Within HSE06, LiO2 [C2/m] is found to have a calculated min. direct gap of 2.17 eV.